Calculated properties

Q: What does r2SCAN+rVV10 give for the 119Sn nuclear gamma resonance (NGR) spectrum of rhombohedral CrSn4Se8 in R-3m?
A: The mean isomer shift δ with respect to CaSnO3 or SnO2 is 2.22 mm/s.

Task: estimate the r2SCAN result for the 119Sn nuclear gamma resonance (NGR) spectrum of tetragonal BaIn2Sn2 in I4/mmm.
Answer: mean isomer shift δ with respect to CaSnO3 or SnO2 2.41 mm/s

Task: estimate the r2SCAN result for the 119Sn Mössbauer spectrum of Sr2YPd4Sn3 in P-4m2.
Answer: mean isomer shift δ with respect to CaSnO3 or SnO2 1.76 mm/s

Task: estimate the r2SCAN result for the 119Sn Mössbauer spectrum of KSn2(PO4)3 in R-3.
Answer: mean isomer shift δ with respect to CaSnO3 or SnO2 -0.29 mm/s

Task: estimate the r2SCAN result for the 119Sn nuclear gamma resonance (NGR) spectrum of monoclinic ordered TiPdSn0.5Ge0.5 in Pm.
Answer: mean isomer shift δ with respect to CaSnO3 or SnO2 1.56 mm/s

Task: estimate the r2SCAN result for the 119Sn Mössbauer spectrum of Co2Sn3 in C2/c.
Answer: mean isomer shift δ with respect to CaSnO3 or SnO2 2.06 mm/s

Q: What does r2SCAN give for the 119Sn nuclear gamma resonance (NGR) spectrum of trigonal La2PdPt3Sn2 in P3m1?
A: The mean isomer shift δ with respect to CaSnO3 or SnO2 is 1.59 mm/s.

Q: What does r2SCAN give for the 119Sn nuclear gamma resonance (NGR) spectrum of orthorhombic Y4Mg5Sn6 in Cmc2_1?
A: The mean isomer shift δ with respect to CaSnO3 or SnO2 is 1.84 mm/s.

Q: What does r2SCAN give for the 119Sn nuclear gamma resonance (NGR) spectrum of tetragonal CaIn15Sn4 in P4/mmm?
A: The mean isomer shift δ with respect to CaSnO3 or SnO2 is 2.83 mm/s.

Q: What does r2SCAN give for the 119Sn nuclear gamma resonance (NGR) spectrum of monoclinic AgAuSn3 in C2/c?
A: The mean isomer shift δ with respect to CaSnO3 or SnO2 is 2.47 mm/s.

Q: What does r2SCAN give for the 119Sn nuclear gamma resonance (NGR) spectrum of orthorhombic Ca2Ag2Sn3 in Cmcm?
A: The mean isomer shift δ with respect to CaSnO3 or SnO2 is 1.94 mm/s.

Task: estimate the r2SCAN result for the 119Sn nuclear gamma resonance (NGR) spectrum of orthorhombic CaLaSn4 in Cmcm.
Answer: mean isomer shift δ with respect to CaSnO3 or SnO2 2.35 mm/s